CoNi$_2$Cu$_2$(0001) [#164], 10.2 Å film / r²SCAN+rVV10 / magnetic moment 0.62 μB/atom